Interstitial Ag in monoclinic HfO2 [P21/c] (net spin 0 μB at charge +3 and 1 μB at charge +2) was studied in r²SCAN + one-dimensional multiphonon theory with HSE06 coupling (remark: the host also self-traps holes; the repulsion is overstated; such values missed their lab check badly, and real capture can be far faster), where its direct nonradiative multiphonon hole capture cross section at T = 300 K, initial charge state +2 equals 4.6e-20 cm².